First-principles data

DFT-HSE06 gives YBe3N3 [Pm-3n] a calculated band gap of 2.50 eV.